{"compound": "vacancy-mediated diffusion of substitutional Mg paired with a vacancy on the Ru sublattice along the Σ3 (111)[1-10] symmetric tilt boundary of CsCl-type RuAl", "method": "RPBE", "remark": "not checked against measurements", "activation energy for migration along [1-10] [eV]": 2.77, "activation energy for migration along [11-2] [eV]": 2.77, "minimum migration barrier over directions, relative to the bulk value [eV]": 0.58, "migration barrier in the easiest direction minus the bulk's, plus the segregation energy [eV]": -0.58}
{"compound": "amorphous In-Zn oxide (In:Zn = 2:1)", "system": "O atom (bonded to 2 In and 2 Zn; 3.06 Å from the defect) at interstitial H (charge +1; as a hydroxyl; nearest metals Zn at 2.4 Å, In at 2.6 Å, Zn at 2.8 Å, In at 2.9 Å and In at 2.9 Å)", "method": "DFT (r2SCAN)", "remark": "such values missed their lab check; a learned potential made the glass", "¹⁷O NMR quadrupolar coupling parameter C_Q [MHz]": -1.30, "η (EFG)": 0.22}
{"compound": "TaN", "space_group": "Fm-3m", "system": "free-standing 1.87 nm thick (110) film, 12 atomic layers", "method": "DFT (r2SCAN)", "remark": "not checked against measurements; magnetic here, unlike the bulk, perhaps spuriously", "E − E_bulk per atom at 0 K [eV atom⁻¹]": 0.086, "energy relative to bulk, normalised to the nominal surface area (T = 0 K) [J m⁻²]": 1.21}
{"compound": "zinc-blende ZnS", "space_group": "F-43m", "system": "Co on Zn's site", "method": "hybrid DFT (HSE06)", "remark": "this method missed its lab check", "highest thermodynamically stable charge state [e]": 0.00, "lower end of the stable charge-state range [e]": -1}
{"compound": "bare (10-10) face of AlN", "system": "surface Al atom (bonded to 3 N, and to Ru of the adsorbate; 0.2 Å below the adsorbate-free surface's top heavy atom; one of 2 alike) beside adsorbed RuCp2 (with a ligand detached from its metal), surface coverage 1.08 nm⁻²", "method": "r2SCAN ΔSCF on r2SCAN+rVV10 geometries", "remark": "its lab check passed, but had no case like this; partly dissociated, with a bond stretched by over 18%", "EB(Al 2p3/2) − EB(substrate Al 2p3/2) [eV]": 0.74, "Al 2p3/2 core-level shift excluding final-state screening, relative to the same line of the substrate [eV]": 0.81, "Al 2p3/2 final-state shift vs. the substrate line [eV]": -0.07}
{"compound": "β-Ga2O3", "space_group": "C2/m, monoclinic", "system": "complex formed by a C-on-O substitution and an interstitial H atom, O site in a shell of 3 Ga, mean radius 1.91 Å, charge states 0 and -1 with net moments of 1 μB and 0 μB respectively", "method": "hybrid DFT (HSE06)", "remark": "one charge is never the lowest (negative U); such values missed their lab check", "relaxation energy in charge state 0, from the equilibrium geometry of charge state -1 [eV]": 1.09, "mean number of phonons emitted (Huang–Rhys factor) on relaxing in charge state 0 from the charge -1 geometry": 26, "effective phonon energy at charge 0, 0/-1 configuration coordinate [meV]": 36, "relaxation energy in charge state -1, from the equilibrium geometry of charge state 0 [eV]": 1.15, "mean number of phonons emitted (Huang–Rhys factor) on relaxing in charge state -1 from the charge 0 geometry": 26, "effective phonon energy at charge -1, 0/-1 configuration coordinate [meV]": 39}
{"compound": "Ni(tmeda)Cl2 adsorbed on Ni/Si-terminated NiSi(111) precovered with 2.6 N(CH3)2 per nm²", "system": "1.54 nm² cell, tmeda: tetramethylethylenediamine", "method": "rev-vdW-DF2", "remark": "this method missed its lab check on clean surfaces; an adsorbed state may be short-lived", "Ead (negative = bound) [eV]": -0.86}
{"compound": "amorphous Si4O5N2 network", "system": "reaction Si-O + H2 → Si-H + H-O of one molecule with one Si-O bond, attack on Si bonded to 2 O and 2 N, cleaving one typical 1.63 Å bond to O that bridges 2 Si at 152°", "method": "rev-vdW-DF2 on r2SCAN+rVV10 geometries", "remark": "the same calculation in r2SCAN+rVV10 missed its lab check on reaction energies; a learned potential made the glass", "reaction energy ΔE referenced to the isolated molecule and the bare glass, negative if favorable [eV]": 1.99}
{"compound": "HfZrO4 (hafnium zirconium oxide)", "space_group": "Pc, monoclinic", "system": "complex formed by a Sr-on-Hf substitution and a Ti-on-Hf substitution, polar orthorhombic phase, Hf and Zr in alternate (001) planes, charge -1, spin 1/2, about C1 symmetry, nucleus: Zr with 7 O at 2.02 to 2.40 Å, 2.1 Å from the atom with the most spin", "method": "r2SCAN on HSE06 geometries", "remark": "this charge is never the stable one", "⁹¹Zr quadrupole coupling constant CQ [MHz]": 27.1, "Voronoi spin population of the atom [electrons]": -0.012}
{"compound": "wurtzite GaN", "space_group": "P63mc", "system": "Mn on Ga's site next to a vacancy of Ga, charge +2, spin 5/2, about Cs symmetry, nucleus: Ga with 4 N at 1.93 to 1.95 Å, 5.17 Å from the atom with the most spin", "method": "r2SCAN on HSE06 geometries", "remark": "a state with opposed spins is lower; the ground state is unsure; the isotropic part lacks core polarization; in a test radical the isotropic part was over 25% off the all-electron value", "⁶⁹Ga isotropic hyperfine coupling [MHz]": -21.3, "axial hyperfine coupling constant b of ⁶⁹Ga (with A∥ = a + 2b) [MHz]": 0.29}
{"compound": "TaSi2 (tantalum silicide)", "space_group": "P6222, hexagonal", "system": "La-on-Si substitution", "method": "optB86b-vdW on r2SCAN geometries", "remark": "not checked against measurements", "dissolution energy of La with elemental bulk La and Si as reference states [eV]": 4.68}
{"compound": "RuSi (ruthenium silicide)", "space_group": "Pm-3m, cubic", "system": "relaxed shear on the (110) plane in the [001] direction at a fixed hydrostatic pressure of −2 GPa, stress and strain measured from equilibrium at that pressure", "method": "DFT (r2SCAN)", "shear component of the Cauchy stress at an imposed shear strain of 1.4% [GPa]": 0.99, "shear component of the Cauchy stress at an imposed shear strain of 3.5% [GPa]": 2.72, "shear component of the Cauchy stress at an imposed shear strain of 7% [GPa]": 6.04, "shear component of the Cauchy stress at an imposed shear strain of 10.5% [GPa]": 9.37}